gaseous Ir(iPr-amd)(CO)2⁺ (doublet, cation of: dicarbonyl(N,N'-diisopropylacetamidinato)iridium) was studied in ωB97X-D3(BJ), where its θ(N–Ir–N) equals 63 deg.